Calculated properties

| Formula | Space group | System | Method | Energy relative to the unstrained cell [meV/atom] | Uniaxial stress, positive in tension [GPa] |
|---|---|---|---|---|---|
| CdZn$_2$STe$_2$ | I-4m2 | ε_[001] = +1.5%, uniaxial | r²SCAN | 0.750 | 0.597 |